Computed values

Formula & Symmetry & Method & Result \\
\hline
BaYAuTe₃ & Cmcm & hybrid DFT (HSE06) & theoretical minimum direct band gap 1.49 eV; theoretical band gap in the presence of spin-orbit coupling 0.97 eV; theoretical SOC-corrected minimum direct gap 1.28 eV \\
Cs₂RbNpCl₆ & P2₁/c & r²SCAN+U & average Cs Bader charge 0.89 e; average Rb Bader charge 0.87 e; average Np Bader charge 2.11 e; average Cl Bader charge -0.79 e \\
LiPbPO₄ & Pna2₁ & r²SCAN shifted to the HSE06 gap & refractive index n (λ → ∞) 1.83; clamped-ion dielectric permittivity ε(∞) 3.37; n(589 nm) 1.87; long-wavelength Δn 0.009; Δn(589 nm) 0.011; V-number 37 \\
YSc₂AlN & P4/mmm & DFT (r2SCAN) & color coordinate L* 78; CIE a* 1; yellowness (b*) 1; chroma in the CIE L*a*b* colour space 1 \\
BaPt₂BiSb & P2₁/m & r²SCAN+rVV10 & optical absorption per unit volume of a small spherical particle in water between 400 and 700 nm 21 μm²/μm³; optical absorption per unit volume of a small spherical particle in water between 700 and 1350 nm 7.3 μm²/μm³ \\
Y₂Ni₆SiB & R3̄m & DFT (r2SCAN) & ρ × λ (worst axis) 22.5 ×10⁻¹⁶ Ω m² \\
Pt₂As & P6₃/mmc & DFT (r2SCAN) & Pt 5d orbital occupancy per atom 8.8; barycentre of the filled part of the Pt 5d band referenced to the Fermi energy -3.22 eV; As 4s orbital occupancy per atom 1.7; barycentre of the filled part of the As 4s band referenced to the Fermi energy -11.89 eV; As 4p orbital occupancy per atom 3.3; barycentre of the filled part of the As 4p band referenced to the Fermi energy -4.89 eV \\
Ca₃LaMg₄ & P4/mmm & DFT (r2SCAN) & ω_p 3.69 eV; Fermi velocity v_F (rms) 4.59 ×10⁵ m/s; resistivity–mean free path product (ρλ) 18.0 ×10⁻¹⁶ Ω m²; minimum unscreened plasma frequency 3.00 eV; largest principal plasma frequency 3.99 eV; figure of merit ρλ along the optimal transport axis 16.1 ×10⁻¹⁶ Ω m² \\